Simulation summary

At the LAK on r2SCAN geometries level, an H atom (neighbours Ga at 1.71 Å (which has 4 O), Zn at 1.74 Å (3 O); nearest O at 2.61 and 2.64 Å) at an O vacancy holding one H (charge 0; as H on metal; the missing O was bonded to 2 Ga and 1 Zn; nearest metals Ga at 1.8 Å, Zn at 2.0 Å, Ga at 2.2 Å, Ga at 2.6 Å and Ga at 2.8 Å) in amorphous Ga-Zn oxide (Ga:Zn = 5:1) (remark: not checked against measurements; a learned potential made the glass; it may ionize in a larger cell; this form is never the stable one in HSE06) shows a Fermi contact term of the ¹H hyperfine interaction of 99 MHz, a smallest-magnitude principal value of the ¹H hyperfine tensor of 94.0 MHz, an intermediate-magnitude principal value of the ¹H hyperfine tensor of 95.0 MHz and a strongest principal hyperfine coupling to the hydrogen-1 nucleus of 108 MHz.

According to HSE06 on r2SCAN geometries, an H atom (neighbours Zn at 1.63 Å (which has 2 O), Ga at 1.77 Å (4 O); nearest O at 2.38 and 2.54 Å) at an O vacancy with one H 2.1 Å away (charge 0; as H on metal; the missing O was bonded to 1 In, 1 Ga and 2 Zn; the metals nearest to the vacant site are Zn at 1.6 Å, Zn at 1.9 Å, In at 2.2 Å, Ga at 3.0 Å and Ga at 3.5 Å) in amorphous phase of In-Ga-Zn-O with 1:1:2 cation stoichiometry (remark: not checked against measurements; a learned potential made the glass; it may ionize in a larger cell; this form is never the stable one in HSE06) has a Fermi contact term of the ¹H hyperfine interaction of 78.6 MHz, a smallest-magnitude principal value of the ¹H hyperfine tensor of 75.4 MHz, an intermediate-magnitude principal value of the ¹H hyperfine tensor of 75.7 MHz and a strongest principal hyperfine coupling to the hydrogen-1 nucleus of 84.6 MHz.

At the r2SCAN level, an H atom (neighbours In at 1.83 Å (which has 5 O); nearest O at 2.69 and 2.75 Å) at an O vacancy holding one H (charge 0; as H on metal; the missing O was bonded to 1 In, 1 Ga and 1 Zn; nearest metals Zn at 2.3 Å, Ga at 2.4 Å, In at 2.6 Å, Ga at 2.9 Å and Zn at 3.1 Å) in amorphous phase of In-Ga-Zn-O with 1:4:1 cation stoichiometry (remark: not checked against measurements; a learned potential made the glass; this form is never the stable one in HSE06) shows a Fermi contact term of the ¹H hyperfine interaction of 14.3 MHz, a smallest-magnitude principal value of the ¹H hyperfine tensor of 12.8 MHz, an intermediate-magnitude principal value of the ¹H hyperfine tensor of 13.0 MHz and a strongest principal hyperfine coupling to the hydrogen-1 nucleus of 17.1 MHz.

According to r2SCAN, an H atom (neighbours Ga at 1.67 Å (which has 3 O), Zn at 1.75 Å (3 O); nearest O at 2.79 and 2.94 Å) at an O vacancy holding one H (charge 0; as H on metal; the missing O was bonded to 2 Ga and 1 Zn; nearest metals Ga at 2.0 Å, Zn at 2.0 Å, Ga at 2.1 Å, Ga at 3.4 Å and Zn at 3.9 Å) in amorphous phase of In-Ga-Zn-O with 1:3:2 cation stoichiometry (remark: not checked against measurements; a learned potential made the glass; this form is never the stable one in HSE06) has a Fermi contact term of the ¹H hyperfine interaction of 53.1 MHz, a smallest-magnitude principal value of the ¹H hyperfine tensor of 46.9 MHz, an intermediate-magnitude principal value of the ¹H hyperfine tensor of 48.6 MHz and a strongest principal hyperfine coupling to the hydrogen-1 nucleus of 63.8 MHz.

According to r2SCAN, an H atom (neighbours In at 1.89 Å (which has 4 O), In at 1.99 Å (5 O); nearest O at 2.59 and 2.83 Å) at an O vacancy holding one H (charge 0; as H on metal; the missing O was bonded to 2 In and 1 Ga; nearest metals Ga at 2.0 Å, In at 2.0 Å, In at 2.1 Å, In at 3.7 Å and Ga at 3.7 Å) in amorphous In-Ga oxide (In:Ga = 1:1) (remark: not checked against measurements; a learned potential made the glass; it may ionize in a larger cell; this form is never the stable one in HSE06) has a Fermi contact term of the ¹H hyperfine interaction of 127 MHz, a smallest-magnitude principal value of the ¹H hyperfine tensor of 124 MHz, an intermediate-magnitude principal value of the ¹H hyperfine tensor of 125 MHz and a strongest principal hyperfine coupling to the hydrogen-1 nucleus of 133 MHz.

According to LAK on r2SCAN geometries, an H atom (neighbours In at 1.80 Å (which has 4 O), Zn at 1.85 Å (3 O); nearest O at 2.80 and 2.81 Å) at an O vacancy holding one H (charge 0; as H on metal; the missing O was bonded to 2 In and 1 Zn; nearest metals Zn at 1.8 Å, In at 1.8 Å, In at 3.3 Å, Ga at 3.5 Å and In at 3.5 Å) in amorphous phase of In-Ga-Zn-O with 4:2:3 cation stoichiometry (remark: not checked against measurements; a learned potential made the glass; it may ionize in a larger cell; this form is never the stable one in HSE06) has a Fermi contact term of the ¹H hyperfine interaction of 18.4 MHz, a smallest-magnitude principal value of the ¹H hyperfine tensor of 17.5 MHz, an intermediate-magnitude principal value of the ¹H hyperfine tensor of 17.9 MHz and a strongest principal hyperfine coupling to the hydrogen-1 nucleus of 19.7 MHz.

At the r2SCAN level, an H atom (neighbours Zn at 1.62 Å (which has 3 O), In at 1.97 Å (6 O); nearest O at 2.52 and 2.67 Å) at an O vacancy holding one H (charge 0; as H on metal; the missing O was bonded to 2 In and 2 Zn; nearest metals In at 2.0 Å, Zn at 2.1 Å, Zn at 2.3 Å, In at 2.6 Å and Zn at 2.7 Å) in amorphous ternary oxide containing indium and zinc in a mole ratio of 1 to 3 (remark: not checked against measurements; a learned potential made the glass; it may ionize in a larger cell; this form is never the stable one in HSE06) shows a Fermi contact term of the ¹H hyperfine interaction of 14.7 MHz, a smallest-magnitude principal value of the ¹H hyperfine tensor of 13.8 MHz, an intermediate-magnitude principal value of the ¹H hyperfine tensor of 14.3 MHz and a strongest principal hyperfine coupling to the hydrogen-1 nucleus of 16.1 MHz.